[TPSS] TaNbCN [R-3m], +3.6% uniaxial strain along [0001]: theoretical E_gap = 0.00 eV
[HSEsol] SmSF [P4/nmm, #129]: maximum atom-resolved spin moment = 4.938 μ_B